crystal; space group; system; method; remark; formation energy relative to that of off-center C on Al's site [eV]; formation energy relative to that of C's most stable site (extreme Zr-rich limit, where a native defect costs no energy) [eV]; formation energy relative to that of C's most stable site (extreme Al-rich limit, where a native defect costs no energy) [eV]; formation energy relative to that of C's most stable site (chemical potentials midway between their two extremes) [eV]
ZrAl; Cmcm; interstitial C next to a vacancy of Al, in a hole beside the vacant site; DFT-r2SCAN; not checked against measurements; -0.17; 1.39; 2.73; 2.06